First-principles data

- lithium barium rhenium nitride LiBa₂ReN₄ [P2₁/m, monoclinic]: DD-r2SCANH with spin-orbit coupling excess of the least direct gap over the band gap by DD-r2SCANH 0.00 eV
- KZn4P3 [R-3m]: DD-r2SCANH with spin-orbit coupling excess of the least direct gap over the band gap by DD-r2SCANH 0.26 eV
- double perovskite barium magnesium tungstate [Fm-3m, cubic]: DD-r2SCANH with spin-orbit coupling excess of the least direct gap over the band gap by DD-r2SCANH 0.06 eV
- Nb2O2(Se2O5)(SeO3)2 [Pc]: DD-r2SCANH with spin-orbit coupling excess of the least direct gap over the band gap by DD-r2SCANH 0.02 eV
- TaOI2 [C2/m]: DD-r2SCANH with spin-orbit coupling excess of the least direct gap over the band gap by DD-r2SCANH 0.15 eV
- Cd₄SiSe₆ [Cc, monoclinic]: DD-r2SCANH with spin-orbit coupling excess of the least direct gap over the band gap by DD-r2SCANH 0.00 eV
- Cu2MgIn2S5 [C2221]: DD-r2SCANH with spin-orbit coupling excess of the least direct gap over the band gap by DD-r2SCANH 0.00 eV
- barium molybdenum oxide Ba₃Mo₂O₉ [R-3c, rhombohedral]: DD-r2SCANH with spin-orbit coupling excess of the least direct gap over the band gap by DD-r2SCANH 0.03 eV
- rubidium copper tantalum telluride RbCu₂TaTe₄ [Ama2, orthorhombic]: DD-r2SCANH with spin-orbit coupling excess of the least direct gap over the band gap by DD-r2SCANH 0.07 eV
- MgSiAsP [I212121]: DD-r2SCANH with spin-orbit coupling excess of the least direct gap over the band gap by DD-r2SCANH 0.00 eV
- defect chalcopyrite mercury thiogallate: DD-r2SCANH with spin-orbit coupling excess of the least direct gap over the band gap by DD-r2SCANH 0.00 eV
- CuGaOSe [P2₁/c, monoclinic]: DD-r2SCANH with spin-orbit coupling excess of the least direct gap over the band gap by DD-r2SCANH 0.02 eV
- InSbO₃ [R-3, rhombohedral]: DD-r2SCANH with spin-orbit coupling excess of the least direct gap over the band gap by DD-r2SCANH 0.00 eV
- lithium hexafluoroarsenate [R-3, rhombohedral]: DD-r2SCANH with spin-orbit coupling excess of the least direct gap over the band gap by DD-r2SCANH 0.05 eV
- calcium lead oxide CaPb₂O₃ [Pnma, orthorhombic]: DD-r2SCANH with spin-orbit coupling excess of the least direct gap over the band gap by DD-r2SCANH 0.40 eV
- silver cadmium tin sulfide Ag₂CdSnS₄ [I-42m, tetragonal]: DD-r2SCANH with spin-orbit coupling excess of the least direct gap over the band gap by DD-r2SCANH 0.00 eV